Calculated properties

| crystal | symmetry | theory | maximum n-type thermoelectric figure of merit at 600 K (κL scaled from 300 K) |
|---|---|---|---|
| monoclinic HgCd2Se3 | #9 | derived from AMSET without the carriers' screening of phonons (r2SCAN's bands fitted to HSE06's, with spin-orbit coupling), and from the phonons' Boltzmann equation (r2SCAN+rVV10) | 0.54 |
| tetragonal AgCd2AlSe4 | #121 | derived from AMSET without the carriers' screening of phonons (r2SCAN's bands fitted to HSE06's, with spin-orbit coupling), and from the phonons' Boltzmann equation (r2SCAN+rVV10) | 0.281 |